Simulation summary

Compound  Symmetry  Functional  Calculated G0W0 band gap without excitonic effects [eV]
tetragonal RbPb2I5  I4/mcm  G0W0@r²SCAN, before the exciton  3.31